Calculated properties

ordered W0.5Mo0.5 in Imma (uniaxially strained by +2.4% along [010]) was studied in WC, where its density of states within about 0.2 eV of the Fermi level equals 0.542 states/eV per atom.